First-principles data

Formula; Space group; System; Method; Remark; Density of states within about 0.4 eV of the Fermi energy [states/eV per atom]
orthorhombic ordered WHf0.5Ti0.5O4; Pmmm; 1/1 superlattice; PBE; -; 0.609
tetragonal WSiC2; I-42d; -; PBEsol; -; 0.568
trigonal AgNiPdSn; P3m1; -; LDA; -; 0.478
delta-hafnium mononitride; -; -; PBEsol; -; 0.287
tetragonal ThPSe; P4/nmm; -; r2SCAN; doubtful: the cells may differ in a second way, such as a distortion that only some of them made, so their differences needn't come from the stated change; 0.256
hcp magnesium metal; -; -; LDA (VWN); -; 0.413
Ir (iridium); -; -; rSCAN; -; 0.924
B1 cadmium telluride; -; -; PBEsol; doubtful; 0.378